Simulation summary

| crystal | symmetry | functional | net moment [μB/atom] |
|---|---|---|---|
| CdGa₂I₂Br₆ | P3̄, No. 147 | r²SCAN | 0.00 |
| CsCoTiO₄ | P2₁/m, No. 11 | r²SCAN+rVV10 | 0.00 |
| Rb₃AgO | P6₃/mmc, No. 194 | HSE | 0.00 |
| RbGaO₂ | Pbca, No. 61 | r²SCAN | 0.00 |
| LiAcSbH | P3m1, No. 156 | HSE | 0.00 |
| KScPb | F4̄3m, No. 216 | r²SCAN | 0.00 |
| LaIrS₆ | R3̄, No. 148 | GGA-PBEsol | 0.00 |
| LiZnI₆Br | P1, No. 1 | r²SCAN | 0.00 |
| NaLiTl2S4 | I-4m2 | r²SCAN | 0.00 |
| AlBrCl | C2/m, No. 12 | r²SCAN+rVV10 | 0.00 |
| Rb4Be3P3Br | P-6m2 | r²SCAN+rVV10 | 0.00 |
| CaMg₄B | P3̄m1, No. 164 | GGA-PBEsol | 0.00 |
| BaPtSb | P6̄m2, No. 187 | r²SCAN+rVV10 | 0.00 |
| Li2BeCl4 | Pmn21 | r²SCAN | 0.00 |
| calcium hafnium sulfide (CaHfS₃) | Cmcm, No. 63 | r²SCAN+rVV10 | 0.00 |
| Ir2H | P-31m | r²SCAN | 0.00 |